formula & theory & breaking C-F bond distance at the TS [Å] & transition-state imaginary-mode wavenumber with immobile slab atoms, sign dropped [1/cm] & q_Bader(ads) at the TS [e] & ΔZPE‡ (forward) [eV] \\
\hline
elementary step CH₃F* → CH₃* + F* over the silicon-terminated (021) facet of C49-phase TiSi₂ (axis convention a < c < b) & rev-vdW-DF2 & 1.83 & 368 & -0.40 & -0.09 \\
CF₂C(O)CHC(CF₃)O(ads) → CF₂C(O)CHC(CF₂)O(ads) + F(ads) on the Cu(111) surface & rev-vdW-DF2 & 1.96 & 336 & -1.45 & -0.07 \\
CF₃CO(ads) → CF₂CO(ads) + F(ads) on the Ir(211) surface & rev-vdW-DF2 & 2.07 & 288 & -0.65 & -0.07 \\